We ran HSE06 on r2SCAN geometries on an In atom (bonded to 6 O; 2.80 Å from the defect) at interstitial H (charge -1; as a hydroxyl; nearest metals Ga at 2.7 Å, In at 2.8 Å, In at 2.8 Å, Zn at 2.9 Å and In at 2.9 Å) in am-InGaZnO4 (remark: such values missed their lab check, which had only other elements; a learned potential made the glass; it may ionize in a larger cell; metals trap two of the electrons, and in HSE06 such forms are almost never as stable as charge +1) and found that its ¹¹⁵In quadrupole coupling C_Q (eQV_zz/h) is 158 MHz.